Computed values

C$_6$H$_5$Cl$_3$KNO$_5$Ru (P-1, triclinic) | r2SCAN+rVV10 shifted to the HSE06 gap | photon energy at which the direct absorption coefficient reaches 1 μm⁻¹: 3.25 eV | computed energy difference ΔE (absorption onset minus band gap): 0.03 eV | photon energy at which the direct absorption coefficient reaches 10 μm⁻¹: 3.32 eV | direct optical absorption coefficient α at λ = 589 nm: 0.00 per μm | maximum theoretical PV efficiency for a 0.5-micrometer-thick absorber (direct absorption only): 2.4 %
ordered CaZr$_{0.25}$Ti$_{0.75}$GeO$_5$ (P-1, triclinic) | r2SCAN shifted to the HSE06 gap | photon energy at which the direct absorption coefficient reaches 1 μm⁻¹: 4.82 eV | computed energy difference ΔE (absorption onset minus band gap): 0.18 eV | photon energy at which the direct absorption coefficient reaches 10 μm⁻¹: 5.06 eV | direct optical absorption coefficient α at λ = 589 nm: 0.00 per μm | maximum theoretical PV efficiency for a 0.5-micrometer-thick absorber (direct absorption only): 0.0 %
Cl$_6$InPuSr (P-31c, trigonal) | r2SCAN+rVV10 shifted to the HSE06 gap | photon energy at which the direct absorption coefficient reaches 1 μm⁻¹: 3.56 eV | computed energy difference ΔE (absorption onset minus band gap): 0.31 eV | photon energy at which the direct absorption coefficient reaches 10 μm⁻¹: 5.74 eV | direct optical absorption coefficient α at λ = 589 nm: 0.00 per μm | maximum theoretical PV efficiency for a 0.5-micrometer-thick absorber (direct absorption only): 0.6 %
C$_{18}$H$_{48}$Ge$_4$Si (R3, rhombohedral) | r2SCAN+rVV10 shifted to the HSE06 gap | photon energy at which the direct absorption coefficient reaches 1 μm⁻¹: 5.77 eV | computed energy difference ΔE (absorption onset minus band gap): 0.10 eV | photon energy at which the direct absorption coefficient reaches 10 μm⁻¹: 6.09 eV | direct optical absorption coefficient α at λ = 589 nm: 0.00 per μm | maximum theoretical PV efficiency for a 0.5-micrometer-thick absorber (direct absorption only): 0.0 %
Cr$_2$GeO$_6$Zn (R3, rhombohedral) | r2SCAN+U shifted to the HSE06 gap | photon energy at which the direct absorption coefficient reaches 1 μm⁻¹: 4.41 eV | computed energy difference ΔE (absorption onset minus band gap): 0.11 eV | photon energy at which the direct absorption coefficient reaches 10 μm⁻¹: 4.65 eV | direct optical absorption coefficient α at λ = 589 nm: 0.00 per μm | maximum theoretical PV efficiency for a 0.5-micrometer-thick absorber (direct absorption only): 0.0 %
Br$_6$LaPu (R-3, rhombohedral) | r2SCAN+rVV10 shifted to the HSE06 gap | photon energy at which the direct absorption coefficient reaches 1 μm⁻¹: 5.06 eV | computed energy difference ΔE (absorption onset minus band gap): 1.74 eV | photon energy at which the direct absorption coefficient reaches 10 μm⁻¹: 5.29 eV | direct optical absorption coefficient α at λ = 589 nm: 0.00 per μm | maximum theoretical PV efficiency for a 0.5-micrometer-thick absorber (direct absorption only): 0.3 %
BaBeFO$_4$P (Cc, monoclinic) | r2SCAN shifted to the HSE06 gap | photon energy at which the direct absorption coefficient reaches 1 μm⁻¹: 8.69 eV | computed energy difference ΔE (absorption onset minus band gap): 0.57 eV | photon energy at which the direct absorption coefficient reaches 10 μm⁻¹: 8.85 eV | direct optical absorption coefficient α at λ = 589 nm: 0.00 per μm | maximum theoretical PV efficiency for a 0.5-micrometer-thick absorber (direct absorption only): 0.0 %
Cl$_8$CsInPu$_2$ (P2/m, monoclinic) | r2SCAN+rVV10 shifted to the HSE06 gap | photon energy at which the direct absorption coefficient reaches 1 μm⁻¹: 3.89 eV | computed energy difference ΔE (absorption onset minus band gap): 0.47 eV | photon energy at which the direct absorption coefficient reaches 10 μm⁻¹: 4.97 eV | direct optical absorption coefficient α at λ = 589 nm: 0.00 per μm | maximum theoretical PV efficiency for a 0.5-micrometer-thick absorber (direct absorption only): 0.2 %
C$_{14}$H$_8$Cl$_2$CuO$_4$ (P2$_1$/c, monoclinic) | r2SCAN+rVV10 shifted to the HSE06 gap | photon energy at which the direct absorption coefficient reaches 1 μm⁻¹: 2.88 eV | computed energy difference ΔE (absorption onset minus band gap): 0.13 eV | photon energy at which the direct absorption coefficient reaches 10 μm⁻¹: 3.51 eV | direct optical absorption coefficient α at λ = 589 nm: 0.00 per μm | maximum theoretical PV efficiency for a 0.5-micrometer-thick absorber (direct absorption only): 5.2 %
CsCuZnSe2 (Cmme) | r2SCAN+rVV10 shifted to the HSE06 gap | photon energy at which the direct absorption coefficient reaches 1 μm⁻¹: 3.37 eV | computed energy difference ΔE (absorption onset minus band gap): 0.33 eV | photon energy at which the direct absorption coefficient reaches 10 μm⁻¹: 3.94 eV | direct optical absorption coefficient α at λ = 589 nm: 0.00 per μm | maximum theoretical PV efficiency for a 0.5-micrometer-thick absorber (direct absorption only): 1.8 %
CsS$_4$TiY (P2$_1$/m, monoclinic) | r2SCAN+rVV10 shifted to the HSE06 gap | photon energy at which the direct absorption coefficient reaches 1 μm⁻¹: 3.25 eV | computed energy difference ΔE (absorption onset minus band gap): 0.16 eV | photon energy at which the direct absorption coefficient reaches 10 μm⁻¹: 3.38 eV | direct optical absorption coefficient α at λ = 589 nm: 0.00 per μm | maximum theoretical PV efficiency for a 0.5-micrometer-thick absorber (direct absorption only): 2.6 %
C11H10Cl4N2Pd (P-1) | r2SCAN+rVV10 shifted to the HSE06 gap | photon energy at which the direct absorption coefficient reaches 1 μm⁻¹: 3.65 eV | computed energy difference ΔE (absorption onset minus band gap): 0.07 eV | photon energy at which the direct absorption coefficient reaches 10 μm⁻¹: 3.95 eV | direct optical absorption coefficient α at λ = 589 nm: 0.00 per μm | maximum theoretical PV efficiency for a 0.5-micrometer-thick absorber (direct absorption only): 0.7 %
F$_8$O$_2$SbTc (P2$_1$/c, monoclinic) | r2SCAN+rVV10 shifted to the HSE06 gap | photon energy at which the direct absorption coefficient reaches 1 μm⁻¹: 5.05 eV | computed energy difference ΔE (absorption onset minus band gap): 0.03 eV | photon energy at which the direct absorption coefficient reaches 10 μm⁻¹: 5.26 eV | direct optical absorption coefficient α at λ = 589 nm: 0.00 per μm | maximum theoretical PV efficiency for a 0.5-micrometer-thick absorber (direct absorption only): 0.0 %
MnTa3(PO4)6 (P1) | r2SCAN+U shifted to the HSE06 gap | photon energy at which the direct absorption coefficient reaches 1 μm⁻¹: 4.20 eV | computed energy difference ΔE (absorption onset minus band gap): 1.17 eV | photon energy at which the direct absorption coefficient reaches 10 μm⁻¹: 6.01 eV | direct optical absorption coefficient α at λ = 589 nm: 0.00 per μm | maximum theoretical PV efficiency for a 0.5-micrometer-thick absorber (direct absorption only): 0.5 %
AlCuLaO$_5$Sr (Pbcm, orthorhombic) | r2SCAN shifted to the HSE06 gap | photon energy at which the direct absorption coefficient reaches 1 μm⁻¹: 3.53 eV | computed energy difference ΔE (absorption onset minus band gap): 0.66 eV | photon energy at which the direct absorption coefficient reaches 10 μm⁻¹: 3.61 eV | direct optical absorption coefficient α at λ = 589 nm: 0.00 per μm | maximum theoretical PV efficiency for a 0.5-micrometer-thick absorber (direct absorption only): 0.9 %
NaIn(BF4)2 (P-3) | r2SCAN shifted to the HSE06 gap | photon energy at which the direct absorption coefficient reaches 1 μm⁻¹: 6.11 eV | computed energy difference ΔE (absorption onset minus band gap): 0.15 eV | photon energy at which the direct absorption coefficient reaches 10 μm⁻¹: 6.11 eV | direct optical absorption coefficient α at λ = 589 nm: 0.00 per μm | maximum theoretical PV efficiency for a 0.5-micrometer-thick absorber (direct absorption only): 0.0 %